Within r2SCAN+rVV10//rev-vdW-DF2, the reaction MoO(acac)2(OH)* → MoO2(acac)2* + H* on Mo(321) (acac: acetylacetonate) (remark: this method puts whole depositions too far uphill) is found to have a reaction energy E_rxn, non-interacting separate adsorbates of -0.25 eV.
Within RPBE//rev-vdW-DF2, Mo(NH₂)(CO)₅* → Mo(NH₂)(CO)₄* + CO* on the Mo/N-terminated β-Mo₂N(001) surface (remark: this method puts whole depositions too far uphill; a ligand is bound by another atom than usual) is found to have a reaction energy E_rxn, non-interacting separate adsorbates of -1.57 eV.